DFT results

1. NaBa7MnMo7O32 (P-4): HSE06 hybrid DFT theoretical SOC-corrected band gap 2.57 eV